Simulation summary

compound & space group & theory & remark & E$_{mix}$ (ref. FeCoPtNi and FeCoPdNi, both Pm) [meV per atom] \\
\hline
monoclinic Ni$_{3}$Pt$_{2}$PdCo$_{3}$Fe$_{3}$ & Pm & EAM (force field) & doubtful: the cell and its end members may not have kept one structure & 4.721 \\